First-principles data

RbCaICl₂ (space group Cmcm, no. 63) was studied in DFT (r2SCAN), where its computed direct gap E_g^dir equals 4.28 eV. Tl₂MoO₄ (space group C2, no. 5) was studied in hybrid DFT (HSE06), where its computed direct gap E_g^dir equals 4.30 eV.